{"compound": "amorphous InGaZnO4 of low density (5.53 g/cm³)", "system": "O atom (of a hydroxyl; neighbours In at 2.19 Å (which has 6 O), In at 2.20 Å (6 O), Zn at 2.27 Å (4 O); H at 0.981 Å; 0.98 Å from the defect) at interstitial H (charge +1; as a hydroxyl; nearest metals In at 2.6 Å, In at 2.6 Å, Zn at 2.8 Å, Ga at 3.0 Å and Ga at 3.0 Å)", "method": "r2SCAN with a full core hole", "remark": "such values missed their lab check; a learned potential made the glass", "O K-edge XANES onset shift (same atom, with defect minus without) [eV]": 2.28, "defect-induced shift of the same atom's O K-edge absorption centroid [eV]": 0.71}
{"compound": "interstitially incorporated Ga in amorphous La2O3", "system": "+3 charge state, Fermi level at the middle of the gap, averaged over supercells using the most stable site in each", "method": "PBEsol on r2SCAN geometries", "remark": "not checked against measurements; a learned potential made the glass; the glass settled further in some cells; this method may prefer other sites", "formation energy in the Ga-rich limit (bulk Ga reference) [eV]": -1.67, "formation energy with μ_Ga set to the energy of an isolated Ga atom [eV]": -4.73}
{"compound": "CaF2", "space_group": "Fm-3m", "system": "pair made of an Y-on-Ca substitution and a F self-interstitial, lowest-energy configuration for each charge state", "method": "HSE06", "remark": "not checked against measurements", "algebraically smallest eigenvalue of Pij, the elastic dipole tensor, in the 0 charge state (positive if the crystal expands) [eV]": 1.7, "middle principal value of the elastic dipole tensor Pij at q = 0 (positive = expands the crystal) [eV]": 2.0, "highest principal component of the elastic dipole tensor, P_max (charge state 0, positive for expansion of the host) [eV]": 2.0}
{"compound": "heavily P-doped γ-InSe (R3m), [P] = 5.3×10²⁰ cm⁻³ (3.12% of Se sites)", "system": "bulk, supercell with neutral dopants, site next to 3 In in the lower (−z) half-layer, fixed undoped r2SCAN+rVV10 lattice, Wyckoff site symmetry 3m, spin-orbit coupling omitted", "method": "LAK on r2SCAN+rVV10 geometries", "remark": "not checked against measurements; another form is close in energy, and other methods may prefer it", "Fermi level depth below the valence band maximum (undoped host, rigid-band approximation, same hole concentration) [eV]": 0.310, "rigid-band density of states at the Fermi level of the undoped host at the same hole concentration [per eV per cm³]": 2.9e+21}
{"compound": "reaction CH3* → CH2* + H* on Si-terminated CoSi2(111) precovered with 5.4 CH3 per nm²", "system": "surface cell area 1.12 nm²", "method": "harmonic transition-state theory on rev-vdW-DF2", "remark": "this method missed its lab check on clean surfaces' barriers; the surface itself rearranges; the layer rearranges into a lower form than its reference; counts from the reactant's rearranged layer", "log₁₀ of the forward rate constant kf (s⁻¹) at 200 °C": 2.7, "log₁₀ of the forward rate constant kf (s⁻¹) at 300 °C": 4.5, "log₁₀ of the forward rate constant kf (s⁻¹) at 400 °C": 5.7}
{"compound": "CH3 adsorbed on Al-terminated θ-CuAl2(001) precovered with 2.2 Me-amd per nm²", "system": "1.83 nm² cell, Me-amd: N,N'-dimethylacetamidinate", "method": "rev-vdW-DF2", "remark": "the layer has a lower arrangement that the search missed", "minimum bond length from adsorbed-species carbon to surface aluminum [Å]": 2.02, "internal C-H bond length of the adsorbate [Å]": 1.10}
{"compound": "In-Ga-Zn oxide (amorphous, 1:2:1 metal atomic ratio)", "system": "O atom (bonded to 2 In and 2 Zn; 3.72 Å from the defect) at interstitial H (charge +1; as a hydroxyl; nearest metals Ga at 2.4 Å, Ga at 2.5 Å, In at 2.6 Å, Ga at 2.7 Å and In at 3.0 Å)", "method": "r2SCAN", "remark": "not checked against measurements; a learned potential made the glass; without the cell's charged background, about 0.2 eV higher per unit of positive charge; with the core hole its sign may differ", "initial-state contribution to the O 1s binding energy shift from the average over O atoms in the defect-free film [eV]": -0.38, "initial-state ΔBE(O 1s) vs. the same atom without the defect [eV]": 0.07}
{"compound": "GeO2(110) (rutile, initially clean) following 1:2 O-to-Cl exchange of 1.9 O/nm²", "system": "1.07 nm² surface cell", "method": "HSE06//r2SCAN+rVV10", "remark": "sensitive to the slab's thickness", "ΔE_vac vs. the unmodified surface (referenced to the potential deep in the slab) [eV]": 0.04}
{"compound": "single Cl atom bound to the Ni/Si-terminated NiSi(111) slab already bearing 5.2 I adatoms per nm²", "system": "surface cell area 1.16 nm²", "method": "r2SCAN+rVV10//rev-vdW-DF2", "remark": "the same calculation in rev-vdW-DF2 missed its lab check on clean surfaces; the layer rearranges into a higher form than its reference, and a lower one may exist", "E_ads (negative if bound) [eV]": -3.12, "change in adsorption energy relative to the clean surface (positive = weaker binding) [eV]": 0.86}
{"compound": "monoclinic ZrO2", "space_group": "P21/c", "system": "Mo on Zr's site, in its lowest form at each charge", "method": "HSE06", "remark": "not checked against measurements", "relaxation volume at charge +2, Fermi level at the top of the valence band [Å3]": -4.1, "relaxation volume at charge +2, Fermi level at the bottom of the conduction band [Å3]": -5.3, "sensitivity of the defect formation energy to biaxial tensile strain in the (001) plane, charge state +2, electron chemical potential at the VBM [meV/%]": 180, "formation energy change per unit tensile strain under [100] uniaxial stress, q = +2, EF at the valence band maximum [meV/%]": 102}
{"compound": "clean Ta(110)", "system": "ordered monolayer of the phosphonic acid C8H19O3P (R-PO(OH)2 → RPO3H* + ½ H2, R = octyl)", "method": "r2SCAN+rVV10 on rev-vdW-DF2 geometries", "remark": "this kind of calculation missed its lab check", "most favourable monolayer density in terms of energy per molecule (of 3.72, 4.35 and 5.21) [molecules/nm²]": 3.72}
{"compound": "gaseous PFCl", "system": "name: chlorofluorophosphorus", "method": "binary-encounter-Bethe (BEB) theory on Hartree-Fock orbitals with an ωB97M-V threshold", "remark": "this method missed its lab check", "total electron-impact ionization cross section at the peak [Å²]": 6.93}
{"compound": "amorphous indium gallium oxide with an atomic In:Ga ratio of 3:1", "system": "O atom (neighbours In at 2.06 Å (which has 5 O), In at 2.14 Å (5 O), In at 2.36 Å (6 O), In at 2.42 Å (6 O); 3.62 Å from the defect) at an O vacancy (charge +2; the missing O was bonded to 4 In; nearest metals In at 2.1 Å, In at 2.2 Å, In at 2.4 Å, In at 2.6 Å and In at 3.5 Å)", "method": "r2SCAN with half a core hole", "remark": "such values missed their lab check; a learned potential made the glass; the structure isn't a minimum in HSE06", "O K-edge XANES onset shift (same atom, with defect minus without) [eV]": -0.05, "defect-induced shift of the same atom's O K-edge absorption centroid [eV]": -0.31}
{"compound": "AlN(000-1) covered with H", "system": "reaction InCH3(g) + H* → InH(CH3)* (insertion in a surface bond) at a surface N atom, 3/4 of top-layer atoms capped by H, 1.00 nm² supercell", "method": "r2SCAN+rVV10", "saddle-point distance R(In···N) of the bond formed in the reaction [Å]": 3.34, "saddle-point distance R(In···H) of the bond formed in the reaction [Å]": 1.81, "TS bond length of the scissile N-H bond [Å]": 1.84, "transition-state ν_imag (lower bound) [cm^-1]": 628}
{"compound": "amorphous Nb2O5", "system": "one Kr atom, at one cell's bottleneck, in a ring of 6 Nb and 6 O atoms, centred 1.84 Å from the nearest atom of the undisturbed glass, closest contact Kr to O 2.70 Å", "method": "transition-state theory on r2SCAN+rVV10", "remark": "not checked against measurements; a learned potential made the glass; uncertain by an order of magnitude or more; a real film may be far more permeable", "log10 of that cell's dilute-gas permeability in mol/(m s Pa) at 25 °C": -56.1, "log10 of that cell's dilute-gas permeability in mol/(m s Pa) at 200 °C": -40.8, "log10 of that cell's dilute-gas permeability in mol/(m s Pa) at 400 °C": -33.0}
{"compound": "In-Ga-Zn oxide (amorphous, 2:1:2 metal atomic ratio)", "system": "In atom (bonded to 6 O; 3.74 Å from the defect) at interstitial H (charge -1; as a hydroxyl; nearest metals In at 2.6 Å, Zn at 2.6 Å, Zn at 2.6 Å, In at 2.7 Å and In at 2.8 Å)", "method": "r2SCAN", "remark": "not checked against measurements; a learned potential made the glass; it may ionize in a larger cell; metals trap two of the electrons, and in HSE06 such forms are almost never as stable as charge +1; without the cell's charged background, about 0.2 eV higher per unit of positive charge; with the core hole its sign may differ", "initial-state contribution to the In 1s binding energy shift from the average over In atoms in the defect-free film [eV]": -0.06, "initial-state ΔBE(In 1s) vs. the same atom without the defect [eV]": -0.07}
{"compound": "lone copper adatom on a pseudomorphic Ru monolayer film on Mo(110)", "method": "transition-state theory on RPBE with r2SCAN+rVV10's prefactor", "remark": "not checked against measurements; probably depends on the cell's size; the added element's arrangement is assumed; the prefactor is assumed, and may be tenfold off", "hopping rate per path in the second easiest direction at 25 °C [s⁻¹]": 86000, "hopping rate per path in the second easiest direction at 100 °C [s⁻¹]": 3e+06, "hopping rate per path in the second easiest direction at 250 °C [s⁻¹]": 1.7e+08, "hopping rate per path in the second easiest direction at 400 °C [s⁻¹]": 1.6e+09}
{"compound": "2H-MoSe2 (P63/mmc) with V on 4.17% of the Mo sites (6.7×10²⁰ cm⁻³)", "system": "bulk layered crystal, periodic array of neutral dopants, at the undoped r2SCAN+rVV10 lattice, no spin-orbit coupling", "method": "TASK on r2SCAN+rVV10 geometries", "remark": "not checked against measurements; the sampled k-points may miss some valleys", "E_VBM − EF [eV]": 0.250, "energy difference between the conduction band edge and the Fermi level (Ec − EF) [eV]": 1.421}
{"compound": "Cu", "space_group": "Fm-3m", "system": "Ge-O pair (Ge on Cu's site and interstitial O), 108-site supercell, 1.82 Å apart, sharing no host neighbours, O beside 3 Cu", "method": "PBEsol on rescaled r2SCAN geometries", "remark": "not checked against measurements", "binding energy (positive for attraction) [eV]": -0.216}
{"compound": "Co at the Σ3 (111)[1-10] symmetric tilt grain boundary in fcc Ir", "system": "one solute atom per 0.77 nm²", "method": "r2SCAN", "remark": "this method missed its lab check", "solute segregation energy to the lowest-energy site from a substitutional site in bulk Ir (negative if bound) [eV]": -0.11}
{"compound": "bare Ge(100), with buckled dimers (p(2×2))", "system": "intact adsorbed dicobalt hexacarbonyl tert-butylacetylene, coverage 0.78 per nm²", "method": "r2SCAN on r2SCAN+rVV10 geometries", "remark": "partly dissociated, with a bond stretched by over 18%", "vacuum-level shift upon adsorption (vs. the adsorbate-free surface) [eV]": 0.09}
{"compound": "F-terminated m-ZrO2(-111) (18.0 F nm⁻²)", "system": "reaction Zr* + 4 F* + CH3OH(g) → Zr vacancy + ZrF3(OCH3)(g) + HF(g) at a top Zr atom (originally bonded to 6 F; already out on the surface, 6.4 Å from its lattice site), reconstructed surface, 1.33 nm² cell", "method": "HSE06-D3(BJ)//r2SCAN+rVV10", "remark": "r2SCAN+rVV10 missed its lab check on which materials etch; the surface has many rebuilt forms, and lower ones may exist; the surface is metastable, as it has a lower form", "net reaction energy per atom removed [eV]": 2.78}
{"compound": "the reaction AlHF2* → AlF2* + H* on Al-terminated NiAl(100)", "method": "RPBE//rev-vdW-DF2", "remark": "this method puts whole depositions too far uphill", "ΔEr (each adsorbed species calculated separately) [eV]": -0.14}
{"compound": "gaseous PtHMe3", "system": "name: hydridotrimethylplatinum", "method": "G0W0@ωB97X-D3(BJ)//ωB97X-D3(BJ)", "remark": "not checked against measurements", "negative of the energy of occupied level 7 relative to vacuum, counted from the highest, degenerate levels grouped [eV]": 13.0, "negative of the energy of occupied level 8 relative to vacuum, counted from the highest, degenerate levels grouped [eV]": 14.3, "negative of the energy of occupied level 9 relative to vacuum, counted from the highest, degenerate levels grouped [eV]": 14.9, "negative of the energy of occupied level 10 relative to vacuum, counted from the highest, degenerate levels grouped [eV]": 15.3, "negative of the energy of occupied level 11 relative to vacuum, counted from the highest, degenerate levels grouped [eV]": 21.0, "negative of the energy of occupied level 12 relative to vacuum, counted from the highest, degenerate levels grouped [eV]": 22.6}
{"compound": "nitrogen vacancy near the Al2SiO5/GaN(0001) interface", "system": "d = 1.5 Å from interface 1 into GaN, (0001) Ga-face of GaN abutting Al2SiO5, NN: 4 Ga", "method": "TASK", "remark": "one site in one model; a metastable level in HSE06; the defect moves or rebonds away from this site; the same calculation in HSE06 missed its lab check", "ε(+1/0) − E_VBM, GaN [eV]": 2.87}
{"compound": "perovskite cell of 8 SrTiO3 units with 4 of its strontium atoms replaced by barium", "system": "one quasi-random cell, (111) film at 0% biaxial strain, space group Cc, pseudocubic axes a ≤ b ≤ c, single domain at 0 K and fixed strain", "method": "PBEsol", "remark": "the same calculation in r2SCAN+rVV10 missed its lab check; for one orientation of the dopants; seems to include a switch that may be irreversible; the cell is polar, so this may be a frozen ferroelectric's response; omits the quantum motion that keeps real SrTiO3 non-polar", "out-of-plane dielectric constant between fields of ±1 MV/cm": 403, "out-of-plane ΔP at 1 MV/cm (stiffer polarity) [μC/cm2]": 24.92, "out-of-plane energy storage density at 1 MV/cm (stiffer polarity) [J/cm³]": 3.71}
{"compound": "V_Ga near the interface of SiO2 on the polar faces of Al0.25Ga0.75N", "system": "depth 5.8 Å into Al0.25Ga0.75N from interface 1 (metal-face Al0.25Ga0.75N(0001)/SiO2 interface), bonded to 4 N", "method": "HSE06", "remark": "one site in one model; not converged with the cell's size; an unsure charge correction; this method missed its lab check; includes rebonding", "ε_vert(-1→-2) − E_VBM(Al0.25Ga0.75N) [eV]": 2.41, "E(q = -2, geometry of q = -1) − E(q = -2, relaxed geometry) [eV]": 0.71, "ε_vert(-2→-1) − E_VBM(Al0.25Ga0.75N) [eV]": 1.09, "E(q = -1, geometry of q = -2) − E(q = -1, relaxed geometry) [eV]": 0.60, "ΔQ (-1/-2) [amu^½ Å]": 4.1}
{"compound": "the gas-phase protolysis Nb((CH3)3CN)(N(CH3)2)3 + H2O2 → Nb((CH3)3CN)(N(CH3)2)2(OOH) + HN(CH3)2", "method": "ωB97M-V//ωB97X-D3(BJ)", "Eckart tunneling correction factor for the highest transition state at 100 °C": 1, "Eckart tunneling correction factor for the highest transition state at 200 °C": 1, "Eckart tunneling correction factor for the highest transition state at 300 °C": 1, "Eckart tunneling correction factor for the highest transition state at 400 °C": 1}
{"compound": "aqueous-phase Si–O bond scission by H3PO4 + H3O⁺ in the SiO2 model cluster Si(OSiH3)3-OSiH3", "system": "3 extra explicit H2O, [preassociated etchant] = 1 M, associative mechanism", "method": "LC-ωPBE-D3(BJ)/SMD//B3LYP-D4", "remark": "this method missed its lab check", "reactant-complex free energy at 25 °C, referenced to the free reactants [kJ/mol]": 36.2, "Gibbs activation energy ΔG‡ of TS1 measured from the separate reactants (2 H transfers with formation of the Si-O bond, 25 °C) [kJ/mol]": 66.7, "free energy ΔG of the reaction intermediate referenced to infinitely separated reactants (adduct, 25 °C) [kJ/mol]": 60.5, "ΔG(isolated reactants → transition state 2) for cleavage of the Si–O bond at 25 °C [kJ/mol]": 75.9, "product-complex free energy at 25 °C, referenced to the free reactants [kJ/mol]": 33.6}
{"compound": "the reaction CH3CH2OH* → CH2CH2OH* + H* on Rh(111) precovered with 3.0 CH2CHCH2 per nm²", "system": "1.01 nm² cell", "method": "RPBE//rev-vdW-DF2", "remark": "the reactant is unbound in this method, so this means little", "Ea from the adsorbed reactant [eV]": 1.46}
{"compound": "reaction Rh(CH2CHCH2)(CO)2* → Rh(CH2CHCH2)(CO)* + CO* on Si-terminated MnP-type RhSi(011) (axes b < a < c) precovered with 7.6 Cl per nm²", "system": "surface cell area 1.58 nm²", "method": "r2SCAN+rVV10//rev-vdW-DF2", "remark": "the same calculation in rev-vdW-DF2 missed its lab check on clean surfaces' barriers; the layer rearranges into a higher form than its reference, and a lower one may exist; the clean surface's value is doubtful", "TS energy shift, covered minus clean surface, gas-referenced [eV]": 1.28}
{"compound": "reaction Si2Cl6* → 2 SiCl3* on Si-terminated IrSi(011) (axes b < a < c) precovered with 5.1 F per nm²", "system": "surface cell area 1.57 nm²", "method": "optB88-vdW//rev-vdW-DF2", "remark": "the same calculation in rev-vdW-DF2 missed its lab check on clean surfaces' barriers; only an estimate, as no saddle converged", "Ea from the adsorbed reactant [eV]": 2.44, "apparent activation energy relative to the gas-phase reactant [eV]": 1.67}